| Formula | Symmetry | Method | Result |
|---|---|---|---|
| SrCaZnSb2 | Cmc21 | r2SCAN+rVV10 | electrons per atom (filled shells, Zn 3d) 10; band centre from the valence band top (filled shells, Zn 3d) -7.51 eV; electrons per atom (filled shells, Sb 5s) 1.8; band centre from the valence band top (filled shells, Sb 5s) -9.24 eV; electrons per atom (filled shells, Sb 5p) 4.8; band centre from the valence band top (filled shells, Sb 5p) -2.16 eV |
| Y8InS4 | I4/m | r2SCAN+rVV10 | electrons per atom (filled shells, Y 4d) 2.1; band centre from the Fermi level (filled shells, Y 4d) -2.16 eV; electrons per atom (filled shells, In 5s) 1.2; band centre from the Fermi level (filled shells, In 5s) -5.53 eV; electrons per atom (filled shells, In 5p) 2.5; band centre from the Fermi level (filled shells, In 5p) -1.71 eV |
| Zr3Ni2IrZn3 | P-62m | r²SCAN | electrons per atom (filled shells, Zn 3d) 9.9; band centre from the Fermi level (filled shells, Zn 3d) -7.29 eV |
| CoPt4Cu2 | Cmmm | r²SCAN | electrons per atom (filled shells, Co 3d) 7.6; band centre from the Fermi level (filled shells, Co 3d) -2.77 eV; electrons per atom (filled shells, Pt 5d) 9.1; band centre from the Fermi level (filled shells, Pt 5d) -3.25 eV; electrons per atom (filled shells, Cu 3d) 9.7; band centre from the Fermi level (filled shells, Cu 3d) -2.47 eV |
| MgZnSeS | R3m | r²SCAN | electrons per atom (filled shells, Zn 3d) 10; band centre from the valence band top (filled shells, Zn 3d) -6.06 eV; electrons per atom (filled shells, Se 4p) 5.2; band centre from the valence band top (filled shells, Se 4p) -2.02 eV; electrons per atom (filled shells, S 3p) 5.4; band centre from the valence band top (filled shells, S 3p) -2.35 eV |
| K6FeCl8 | Immm | r2SCAN+U+rVV10 | electrons per atom (filled shells, K 3p) 6.0; band centre from the valence band top (filled shells, K 3p) -12.38 eV; electrons per atom (filled shells, Fe 3d) 6.2; band centre from the valence band top (filled shells, Fe 3d) -3.46 eV; electrons per atom (filled shells, Cl 3p) 5.8; band centre from the valence band top (filled shells, Cl 3p) -2.14 eV |
| W5RhIr6 | Immm | r²SCAN | electrons per atom (filled shells, W 5d) 4.9; band centre from the Fermi level (filled shells, W 5d) -3.47 eV; electrons per atom (filled shells, Rh 4d) 8.2; band centre from the Fermi level (filled shells, Rh 4d) -3.36 eV; electrons per atom (filled shells, Ir 5d) 7.8; band centre from the Fermi level (filled shells, Ir 5d) -3.81 eV |
| SrRuAs2 | P4/nmm | r²SCAN | electrons per atom (filled shells, Ru 4d) 7.6; band centre from the Fermi level (filled shells, Ru 4d) -2.42 eV; electrons per atom (filled shells, As 4s) 1.7; band centre from the Fermi level (filled shells, As 4s) -10.91 eV; electrons per atom (filled shells, As 4p) 3.7; band centre from the Fermi level (filled shells, As 4p) -3.08 eV |
| LiBaAsF6 | P312 | r²SCAN | electrons per atom (filled shells, F 2p) 5.7; band centre from the valence band top (filled shells, F 2p) -3.66 eV |
| SrLaFe2O6 | R32 | r2SCAN+U | electrons per atom (filled shells, La 5d) 1.1; band centre from the Fermi level (filled shells, La 5d) -3.58 eV; electrons per atom (filled shells, La 4f) 0.2; band centre from the Fermi level (filled shells, La 4f) -2.72 eV; electrons per atom (filled shells, Fe 3d) 5.6; band centre from the Fermi level (filled shells, Fe 3d) -6.51 eV |
| YPtGe2 | Immm | r²SCAN | electrons per atom (filled shells, Ge 4p) 2.9; band centre from the Fermi level (filled shells, Ge 4p) -3.77 eV |
| La4Pt3Cu | Pmm2 | r²SCAN | electrons per atom (filled shells, La 5d) 2.1; band centre from the Fermi level (filled shells, La 5d) -2.46 eV; electrons per atom (filled shells, La 4f) 0.2; band centre from the Fermi level (filled shells, La 4f) -2.35 eV; electrons per atom (filled shells, Pt 5d) 8.9; band centre from the Fermi level (filled shells, Pt 5d) -3.44 eV |
| Ni(SO4)2 | R3 | r2SCAN+U | electrons per atom (filled shells, Ni 3d) 8.1; band centre from the valence band top (filled shells, Ni 3d) -2.48 eV; electrons per atom (filled shells, S 3p) 1.2; band centre from the valence band top (filled shells, S 3p) -6.11 eV; electrons per atom (filled shells, O 2p) 4.8; band centre from the valence band top (filled shells, O 2p) -3.15 eV |
| Sc2Rh2Zn15 | R-3m | r²SCAN | electrons per atom (filled shells, Sc 3d) 2.1; band centre from the Fermi level (filled shells, Sc 3d) -1.85 eV; electrons per atom (filled shells, Rh 4d) 8.7; band centre from the Fermi level (filled shells, Rh 4d) -2.41 eV; electrons per atom (filled shells, Zn 3d) 10; band centre from the Fermi level (filled shells, Zn 3d) -7.80 eV |
| C16H40CuN14 | I4/m | r2SCAN+rVV10 | electrons per atom (filled shells, H 1s) 0.7; band centre from the valence band top (filled shells, H 1s) -6.03 eV |
| indium monotelluride | P6_3/mmc | r2SCAN+rVV10 | electrons per atom (filled shells, In 5s) 1.2; band centre from the valence band top (filled shells, In 5s) -5.93 eV; electrons per atom (filled shells, In 5p) 1.8; electrons per atom (filled shells, Te 5s) 1.7; band centre from the valence band top (filled shells, Te 5s) -11.27 eV; electrons per atom (filled shells, Te 5p) 4.3 |